| crystal | space group | system | theory | remark | result |
|---|---|---|---|---|---|
| AcSCl | R3̄m, no. 166 | - | r²SCAN+rVV10 | - | shear modulus 22 GPa; Young's modulus 59 GPa |
| Pt₂SiP₆ | P2₁/c, no. 14 | (0 1 0) face | r2SCAN | - | ionization potential 5.37 eV |
| ordered Mg₀.₂Cd₀.₈O | I4/m, no. 87 | - | r2SCAN | - | net magnetic moment 0.00 μB per atom |
| joegoldsteinite (Cr₂MnS₄) | - | - | r2SCAN | - | bulk modulus 88 GPa |
| Ca₁₅ScBO₄₈Se₁₅ | P1, no. 1 | - | r²SCANh | - | net magnetic moment 0.00 μB per atom |
| HfMgAc₂O₆ | R3̄, no. 148 | - | PBE0 | - | formation energy -3.45 eV per atom |
| LaBiNiGeO6 | R3 | - | r²SCAN+U | - | shear modulus 76 GPa; Young's modulus 196 GPa |
| ThLa₂ | P3̄m1, no. 164 | (011̄1) face | r²SCAN+rVV10 | - | work function 3.34 eV |
| MgLaSrPN₄ | I4̄, no. 82 | - | HSE06 | - | calculated least direct gap 3.86 eV; calculated band gap with spin-orbit coupling 3.57 eV; density 4.99 g/cm³; energy above competing phases 95 meV/atom |
| Ti₂BaNa₄Si₁₀B₂O₃₀ | P1̄, no. 2 | (1 0 0) face | band alignment in G0W0 (on r²SCAN's bands) | - | ionisation energy by G0W0 at the most stable face 8.64 eV; electron affinity by G0W0 2.00 eV |
| Al₆GaIn₈AgO₂₄ | Amm2, no. 38 | - | r²SCANh | - | volume 11.1 Å³ per atom |
| high-temperature monoclinic BiPO₄ | - | - | r²SCAN+D4 | - | net magnetic moment 0.00 μB per atom |
| Nb2Si | Fddd | - | r2SCAN | - | formation energy -0.63 eV per atom |
| Li₂VO₄H | P2₁, no. 4 | - | r²SCAN+D4 | - | bulk modulus 56 GPa |
| LiLa2CoO6 | I4/m | - | r2SCAN | the magnetic order is undecided | largest atomic moment 1.40 μB; magnetisation 0.21 T; lead of parallel spins over the best other order 1 meV per magnetic atom |
| ε-InSe | P-6m2 | - | DD-r²SCANH with spin-orbit coupling | - | excess of the least direct gap over the band gap by DD-r2SCANH 0.00 eV |